[r2SCAN+rVV10] rubidium fluoroborate (RbBF₄) [#63]: calculated band-gap energy = 8.42 eV
[r2SCAN] C₂K₂Pt [#164]: ε_static (polaron model input) = 11.2